Calculated properties

formula  system  theory  remark  result
InGaZnO4 glass  reaction In-O + H2 → In-H + H-O of one molecule with one In-O bond, at one 2.18 Å bond picked as typical, with the attacked In bonded to 5 O, and the leaving O to 1 Ga, 1 Zn and 1 In at angles of 114° and 126° to the bond, at the transition state  r2SCAN+rVV10  a learned potential made the glass; reducing the cations instead may be far more favourable  magnitude of the imaginary frequency with all other glass atoms fixed 513 1/cm; r(In_attacked–O_leaving) 2.70 angstrom; d(In–H) between the attacked atom and the attacking atom from the molecule 2.06 angstrom; H–H separation between the attacking and transferring atoms of the molecule 0.96 angstrom; leaving O–transferred H separation 1.21 angstrom
amorphous SiO2 of ordinary density, built by bond switching  reaction Si-O + H2 → Si-H + H-O of one molecule with one Si-O bond, at one 1.61 Å bond picked as typical, with the attacked Si bonded to 4 O, and the leaving O to 2 Si at an angle of 146° to the bond, at the transition state  r2SCAN+rVV10  the glass is a bond-switching model  magnitude of the imaginary frequency with all other glass atoms fixed 879 1/cm; r(Si_attacked–O_leaving) 1.81 angstrom; d(Si–H) between the attacked atom and the attacking atom from the molecule 1.66 angstrom; H–H separation between the attacking and transferring atoms of the molecule 1.18 angstrom; leaving O–transferred H separation 1.10 angstrom